In experiments on SiC (3C, F-43m), the smallest direct gap is 5.8 eV (X5v-X1c critical point transition, assigned with band calculation, reflectivity). Calculations on SiC (Pnnm) with GW (G₀W₀@HSE06) yield a theoretical smallest direct gap of 2.821 eV.
With r2SCAN+rVV10, we obtain for Ba2InO3F (P4/nmm) a theoretical smallest direct gap of 3.481 eV.
Calculations on CaMg2NAs (P4/mmm) (on the lattice of CaMg2NSb) with MS2 (remark: doubtful: the gap is so narrow that the bands may be crossed or inverted) yield a theoretical smallest direct gap of 0.079 eV.
Calculations on GaSbSeTe2 (C2/m) with r2SCAN+rVV10 (remark: doubtful: the gap is so narrow that the bands may be crossed or inverted) yield a theoretical smallest direct gap of 0.514 eV.
With PBE0, we obtain for PbHg3ZnTe5 (R3m) a theoretical smallest direct gap of 1.352 eV.
Calculations on magnesium sulfide (MgS) (P4/nmm) with rev-vdW-DF2 yield a theoretical smallest direct gap of 2.491 eV.
Calculations on Zn2Sn2S3Se (R3m) with TPSSh yield a theoretical smallest direct gap of 0.917 eV.
Calculations on BaSrTe2 (P4/mmm) with MN15-L yield a theoretical smallest direct gap of 1.757 eV.
With RS-DDH, we obtain for KLuO2 (R3m) a theoretical smallest direct gap of 6.260 eV.
With HSE06, we obtain for Ba2SrH3O3Br3 (R3) (+1% uniaxial strain along [11-20]) a theoretical smallest direct gap of 5.493 eV.
With r2SCAN0, we obtain for MgZn3Se2Te2 (P3m1) (at 4 GPa) a theoretical smallest direct gap of 2.848 eV.
As measured, CaTiO3 (orthorhombic perovskite, Pnma) has a smallest direct gap of 3.5 eV (Gamma-Gamma, approximate). Calculations on calcium titanate (CaTiO3) (R3c) with evGW0@r2SCAN yield a theoretical smallest direct gap of 5.147 eV.